Calculated properties

InSb (space group F-43m) doped with 2.3×10²⁰ cm⁻³ Si occupying 1.56% of the In sublattice, periodically repeated neutral impurity, at the pure host's r2SCAN+rVV10 lattice constants, SOC not included by LAK on r2SCAN geometries (remark: the same calculation in HSE06 missed its lab check) -> calculated host band gap change from the same number of free electrons alone (jellium countercharge, no dopant atoms) -0.003 eV
Ge (Fd-3m) substitutionally doped with 1.4×10²¹ cm⁻³ Zn (3.12 at.%), periodic dopants in charge state q = 0, undoped lattice parameters from r2SCAN, w/o SOC, CB edge taken as Ec(L) by HSE06 on r2SCAN geometries (remark: this method missed its lab check; the band edge that is followed isn't the host's outermost in this method) -> calculated bandgap shift of the undoped host with the same number of holes and a uniform compensating background -0.034 eV
Ge (Fd-3m) substitutionally doped with 1.4×10²¹ cm⁻³ Be (3.12 at.%), periodic dopants in charge state q = 0, undoped lattice parameters from r2SCAN, w/o SOC, CB edge taken as Ec(L) by TASK on r2SCAN geometries (remark: the same calculation in HSE06 missed its lab check; the band edge that is followed isn't the host's outermost in this method) -> calculated bandgap shift of the undoped host with the same number of holes and a uniform compensating background 0.033 eV
R-3c α-Ga2O3 with 1.04% H_O (H concentration 6.5×10²⁰ cm⁻³), neutral dopants in a periodic supercell, undoped r2SCAN lattice parameters, without SOC by TASK on r2SCAN geometries (remark: the same calculation in HSE06 missed its lab check) -> calculated host band gap change from the same number of free electrons alone (jellium countercharge, no dopant atoms) -0.018 eV, conductivity effective mass of the undoped host with an equal electron concentration in jellium 0.387 mₑ, bare free-carrier plasmon energy of the impurity-free host with the same number of added electrons in jellium 1.52 eV
BAs (space group F-43m) doped with Mg to 2.3×10²¹ cm⁻³ (6.25% substitution of B), neutral dopants in a periodic supercell, undoped r2SCAN lattice parameters, without SOC by TASK on r2SCAN geometries (remark: the same calculation in HSE06 missed its lab check) -> calculated bandgap shift of the undoped host with the same number of holes and a uniform compensating background 0.039 eV, optical effective mass m*_opt of the dopant-free host with as many holes and a uniform neutralizing background 0.343 mₑ, unscreened plasma energy of the pristine host with as many holes and a uniform compensating background charge 3.03 eV
P-4m2 phase of GaAlAs2 with beryllium substituted for 3.12% of its aluminum atoms (3.4×10²⁰ dopants per cm³), ordered-alloy model without spin-orbit coupling, periodic arrangement of neutral dopant atoms, undoped bulk r2SCAN cell dimensions by TASK on r2SCAN geometries (remark: the same calculation in HSE06 missed its lab check) -> calculated bandgap shift of the undoped host with the same number of holes and a uniform compensating background 0.007 eV, optical effective mass m*_opt of the dopant-free host with as many holes and a uniform neutralizing background 0.465 mₑ, unscreened plasma energy of the pristine host with as many holes and a uniform compensating background charge 1.01 eV
3C-SiC (F-43m) with S on 3.12% of the C sites (1.5×10²¹ cm⁻³), periodic array of neutral dopants, at the undoped r2SCAN lattice, no spin-orbit coupling by LAK on r2SCAN geometries (remark: the same calculation in HSE06 missed its lab check) -> calculated host band gap change from the same number of free electrons alone (jellium countercharge, no dopant atoms) -0.103 eV, conductivity effective mass of the undoped host with an equal electron concentration in jellium 0.414 mₑ, bare free-carrier plasmon energy of the impurity-free host with the same number of added electrons in jellium 3.17 eV
MgZnO2 (Pmc21) with Ta on 6.25% of the Mg sites (1.3×10²¹ cm⁻³), ordered alloy, periodic array of neutral dopants, at the undoped r2SCAN lattice, site symmetry 1, no spin-orbit coupling by LAK on r2SCAN geometries (remark: the same calculation in HSE06 missed its lab check; another form is close in energy, and other methods may prefer it) -> calculated host band gap change from the same number of free electrons alone (jellium countercharge, no dopant atoms) -0.011 eV, absorption-edge blueshift for the pristine host with as many added electrons and a uniform compensating background 1.085 eV, conductivity effective mass of the undoped host with an equal electron concentration in jellium 0.504 mₑ, bare free-carrier plasmon energy of the impurity-free host with the same number of added electrons in jellium 1.90 eV